DFT results

Within PBEsol, AgCu$_{5}$ (P-62m) (at the lattice parameters of AgZn$_{5}$) (remark: doubtful: a control may not isolate what it is meant to, or may not be quite as described) is found to have an unscreened plasma energy averaged over polarisation directions of 7.460 eV, an ω$_{p}$ (basal plane) of 7.467 eV, an unscreened plasma frequency along c of 7.444 eV, a ρ$_{0λ}$ averaged over transport directions of 8.367 10⁻¹⁶ Ω m², a resistivity–mean free path product in the basal plane of 8.121 10⁻¹⁶ Ω m² and a ρλ product along [001] of 8.906 10⁻¹⁶ Ω m².
Within PBEsol, Hf$_{2}$GaN (P6$_{3}$/mmc) (+0.5% [1-100] uniaxial strain) is found to have a lowest optical-branch frequency at the BZ center (negative for an imaginary mode) of 57.63 cm⁻¹.
HfTiZnGa (I-4m2) was studied in MS-B86bl, where its mean atomic volume equals 17 Å3/atom.
Within r2SCAN, YWF$_{6}$ (Fm-3m) is found to have a lowest optical-branch frequency at the BZ center (negative for an imaginary mode) of 46.74 cm⁻¹.
YCuS$_{2}$ (P-42$_{1}$m) was studied in PET-OMAD-S (machine-learned potential), where its Voigt–Reuss–Hill shear modulus equals 30.50 GPa, its VRH Young's modulus equals 81.38 GPa, its C$_{11}$ equals 119.1 GPa, its C$_{12}$ equals 72.11 GPa, its C$_{13}$ equals 62.13 GPa and its C$_{33}$ equals 108.6 GPa.
Within r2SCAN, Pd$_{2}$AuIn$_{3}$ (P-3m1) is found to have a ΔH$_{f}$ of -0.4 eV atom⁻¹.
RbAgCdTe$_{2}$ (I-4m2) was studied in HSE06, where its mean atomic volume equals 33 Å3/atom.
Within PBEsol, Ca$_{3}$PdAg$_{2}$ (P4/mmm) is found to have a ρλ product along [001] of 13.67 10⁻¹⁶ Ω m², a ν$_{H}$ of 0.303, a polycrystalline longitudinal sound velocity of 3.802 km s⁻¹, a transverse acoustic velocity v$_{T}$ in polycrystalline form of 2.020 km s⁻¹ and a θ$_{D}$ from elastic constants of 236.2 K.
Within r2SCANh, In3PAsSb (P3m1) is found to have a theoretical smallest valence-to-conduction band gap at the same k-point of 0.156 eV.
Ca2AlGaTa2O10 (C2) was studied in HSE06+BSE, where its ground-state direct-exciton binding energy equals 0.809 eV, its E$_{X}$ (lowest bright state) equals 4.761 eV and its 589 nm refractive index with excitonic contributions included equals 2.052.
MgAs$_{2}$O$_{6}$ (P-31m) was studied in r2SCAN+D3(BJ)-ATM, where its ΔH$_{f}$ equals -1.8 eV atom⁻¹.
Within LDA, MgZn5 (R32) is found to have a mean atomic volume of 15 Å3/atom.